Computed values

1. pristine TiN(100), bis(acetylacetonato)dicarbonylruthenium adsorbed on a full inhibitor layer of bis(dimethylamino)dimethylsilane (bound by SiMe2(NMe2)2 → SiC4H12N* + C2H6N*; 1.1 per nm²), supercell area of 1.78 nm²: r2SCAN+rVV10 (remark: not checked against measurements) adsorption energy for molecular (undissociated) adsorption, negative if favourable -1.05 eV
2. amorphous HfO2 with 6.7 OH per nm², reaction Hf(NEtMe)4 → Hf(NEtMe)3* + NEtMe* (Hf(NEtMe)4 = tetrakis(ethylmethylamido)hafnium), 1.19 nm² cell: HSE06-D3(BJ)//r2SCAN+rVV10 (remark: not checked against measurements; one patch of a glass that a learned potential made) reaction energy with the products still adsorbed, referenced to the separated reactants -1.05 eV
3. amorphous SiO2 film surface with an areal OH density of 4.1/nm², reaction [C4H10O2Si]H* + Ru(EtCp)2 → [C4H10O2Si]Ru(EtCp)* + EtCpH (Ru(EtCp)2 = bis(ethylcyclopentadienyl)ruthenium) at a full inhibitor layer of butyltrihydroxysilane (bound by Si(nBu)(OH)3 + H* → SiC4H11O2* + H2O; 2.8 per nm²), less one molecule per cell,, supercell area 1.45 nm², p_gas = 10 Pa: transition-state theory on rev-vdW-DF2//r2SCAN+rVV10 (remark: not checked against measurements; an unconfirmed saddle; one patch of a glass that a learned potential made; the separated products may be too high; the slab has a lower form; with estimated vibrations) log10 of net reaction events per site per second at 150 °C, disregarding competing reactions -17.8, log10 of net reaction events per site per second at 250 °C, disregarding competing reactions -14.8, log10 of net reaction events per site per second at 350 °C, disregarding competing reactions -12.9